* Rh substituting for one Si atom at a depth of 2.6 Å in Si/Ti-terminated Ti₅Si₃(0001): BEEF-vdW on rescaled rev-vdW-DF2 geometries (remark: the same calculation in rev-vdW-DF2 missed its lab check on pure metals) E_sub (Rh replacing Si, solid Rh and Si as references) 0.84 eV, ΔE_seg (this site minus the equivalent site at 5.1 Å depth) -0.35 eV
* single Rh_Si defect in the first atomic layer of Ni/Si-terminated NiSi(010), axes b < a < c: BEEF-vdW on rescaled rev-vdW-DF2 geometries (remark: the same calculation in rev-vdW-DF2 missed its lab check on pure metals) E_sub (Rh replacing Si, solid Rh and Si as references) 0.72 eV, ΔE_seg (this site minus the equivalent site at 5.0 Å depth) -1.00 eV
* Ir_Ru in the outermost atomic layer of Ru(101̄1): rev-vdW-DF2 (remark: this method missed its lab check on pure metals) E_sub (Ir replacing Ru, solid Ir and Ru as references) -0.39 eV, ΔE_seg (this site minus the equivalent site at 4.4 Å depth) -0.16 eV
* Si-terminated C49-TiSi₂(021) surface with one Si atom of its top plane replaced by H, axes a < c < b, H sits at the side of the vacancy, whose formation is included: r2SCAN+rVV10 on rescaled rev-vdW-DF2 geometries (remark: the same calculation in rev-vdW-DF2 missed its lab check on pure metals; the real surface would probably be partly covered by its own adatoms) replacement energy of Si by H, with ½ H₂(g) as the H source and solid Si as the Si reservoir -0.08 eV, ΔE_seg (this site minus the equivalent site at 5.4 Å depth) -1.50 eV
* H substituting for one Si atom at a depth of 3.4 Å in Si/Ti-terminated TiSi(210), axes b < c < a, H sits at the side of the vacancy, whose formation is included: r2SCAN+rVV10 on rescaled rev-vdW-DF2 geometries (remark: the same calculation in rev-vdW-DF2 missed its lab check on pure metals) replacement energy of Si by H, with ½ H₂(g) as the H source and solid Si as the Si reservoir 1.88 eV, ΔE_seg (this site minus the equivalent site at 5.0 Å depth) -0.06 eV
* H substituted for one Mo atom 2.3 Å beneath the Mo/Si-terminated tetragonal MoSi₂(110) surface, H sits at the side of the vacancy, whose formation is included: rev-vdW-DF2 (remark: this method missed its lab check on pure metals) replacement energy of Mo by H, with ½ H₂(g) as the H source and solid Mo as the Mo reservoir 3.80 eV, ΔE_seg (this site minus the equivalent site at 4.6 Å depth) -0.32 eV
* Ir-doped stepped Mo(321) (one dopant atom on the Mo site 2.3 Å below the surface): BEEF-vdW on rescaled rev-vdW-DF2 geometries (remark: the same calculation in rev-vdW-DF2 missed its lab check on pure metals) E_sub (Ir replacing Mo, solid Ir and Mo as references) 0.62 eV, ΔE_seg (this site minus the equivalent site at 4.0 Å depth) 0.37 eV
* Pd_Rh in the first atomic plane of stepped Rh(211): BEEF-vdW on rescaled rev-vdW-DF2 geometries (remark: the same calculation in rev-vdW-DF2 missed its lab check on pure metals) E_sub (Pd replacing Rh, solid Pd and Rh as references) -0.40 eV, ΔE_seg (this site minus the equivalent site at 4.5 Å depth) -0.72 eV
* P on Ni's site in amorphous Ni50Zr50, mean over sites: RPBE on r2SCAN geometries (remark: not checked against measurements; a learned potential made the glass; only 2 sites gave a value) substitutional defect formation energy (bulk P and bulk Ni reservoirs) -1.85 eV
* ε-TaN(101̄1), N-terminated, with one N at 4.8 Å depth replaced by Ta, Ta relaxes off the site: RPBE on rescaled rev-vdW-DF2 geometries (remark: the same calculation in rev-vdW-DF2 missed its lab check on pure metals; metastable, as a structure with a displaced host atom lies over 1 eV lower) ΔE_sub for Ta replacing N, bulk Ta and gas-phase NH₃ − 3/2 H₂ references 9.42 eV
* As in place of one Si atom 1.9 Å below the Co/Si-terminated CoSi2(110) surface: rev-vdW-DF2 (remark: this method missed its lab check on pure metals) reaction energy of As-for-Si substitution by AsH₃ gas, with 3/2 H₂(g) and solid Si as by-products -0.02 eV, ΔE_seg (this site minus the equivalent site at 3.8 Å depth) -0.01 eV
* Nb in place of one Ni atom 1.4 Å below the Al-terminated NiAl(100) surface: r2SCAN+rVV10 on rescaled rev-vdW-DF2 geometries (remark: the same calculation in rev-vdW-DF2 missed its lab check on pure metals; the clean slab may be magnetic; metastable, as a structure with a displaced host atom lies lower) Nb-for-Ni substitutional energy E_subst (reference states: pure solid Nb, pure ferromagnetic solid Ni) 1.70 eV
* Ir in place of one Ru atom in the top plane of the Al/Ru-terminated RuAl(110) surface: rev-vdW-DF2 (remark: this method missed its lab check on pure metals) E_sub (Ir replacing Ru, solid Ir and Ru as references) -0.83 eV, ΔE_seg (this site minus the equivalent site at 4.2 Å depth) 0.03 eV
* substitutional yttrium on an ruthenium site in a-Ru₈₀P₂₀, mean over sites: RPBE on r2SCAN geometries (remark: not checked against measurements; a learned potential made the glass) substitutional defect formation energy (bulk Y and bulk Ru reservoirs) -0.54 eV
* Pd in place of one Al atom 2.4 Å below the Al(111) surface: RPBE on rescaled rev-vdW-DF2 geometries (remark: the same calculation in rev-vdW-DF2 missed its lab check on pure metals) E_sub (Pd replacing Al, solid Pd and Al as references) -1.39 eV, ΔE_seg (this site minus the equivalent site at 4.7 Å depth) 0.05 eV
* Nb(110) slab with a single Rh-for-Nb substitution at 4.6 Å depth: RPBE on rescaled rev-vdW-DF2 geometries (remark: the same calculation in rev-vdW-DF2 missed its lab check on pure metals) E_sub (Rh replacing Nb, solid Rh and Nb as references) -1.32 eV
* substitutional bismuth on an tungsten site in a-Ta₄₀W₃₅Si₂₅, mean over sites: PBEsol on r2SCAN geometries (remark: not checked against measurements; a learned potential made the glass; only 2 sites gave a value) substitutional defect formation energy (bulk Bi and bulk W reservoirs) 2.67 eV
* Cu in place of one N atom 4.3 Å below the TiN(100) surface: r2SCAN+rVV10 on rescaled rev-vdW-DF2 geometries (remark: the same calculation in rev-vdW-DF2 missed its lab check on pure metals; run without spin, though it may be magnetic) ΔE_sub for Cu replacing N, bulk Cu and gas-phase NH₃ − 3/2 H₂ references 5.80 eV
* substitutional silicon on an zirconium site in a-Cu₅₀Zr₅₀, mean over sites: DFT (r2SCAN) (remark: not checked against measurements; a learned potential made the glass; only 1 site gave a value) substitutional defect formation energy (bulk Si and bulk Zr reservoirs) -0.23 eV
* Pd_Al in the surface plane of γ-TiAl(110) (Al termination), indices of the four-atom cell: RPBE on rescaled rev-vdW-DF2 geometries (remark: the same calculation in rev-vdW-DF2 missed its lab check on pure metals) E_sub (Pd replacing Al, solid Pd and Al as references) -0.63 eV, ΔE_seg (this site minus the equivalent site at 5.5 Å depth) -0.31 eV
* Ir_Pd in the outermost atomic layer of Pd(111): r2SCAN+rVV10 on rescaled rev-vdW-DF2 geometries (remark: the same calculation in rev-vdW-DF2 missed its lab check on pure metals) E_sub (Ir replacing Pd, solid Ir and Pd as references) 0.86 eV, ΔE_seg (this site minus the equivalent site at 4.5 Å depth) 0.45 eV
* W(100) slab with a single Al-for-W substitution at 4.6 Å depth: r2SCAN+rVV10 on rescaled rev-vdW-DF2 geometries (remark: the same calculation in rev-vdW-DF2 missed its lab check on pure metals) E_sub (Al replacing W, solid Al and W as references) 0.46 eV
* Ir_Rh substitutional defect 0.5 Å beneath the Si-terminated MnP-type RhSi(011) surface, axes b < a < c: rev-vdW-DF2 (remark: this method missed its lab check on pure metals) E_sub (Ir replacing Rh, solid Ir and Rh as references) 0.30 eV, ΔE_seg (this site minus the equivalent site at 3.3 Å depth) 0.04 eV
* substitutional yttrium on an niobium site in a-NbN, mean over sites: RPBE on r2SCAN geometries (remark: not checked against measurements; a learned potential made the glass) substitutional defect formation energy (bulk Y and bulk Nb reservoirs) -0.51 eV